r2SCAN meta-GGA gives the (001) surface of AgInBi (Immm) (17.6 Å film) a work function of 4.3 eV.

MACE-MPA-0 (machine-learned potential) predicts that cubic VZn2O4 (Fd-3m) has a volume of 11 Å³/atom.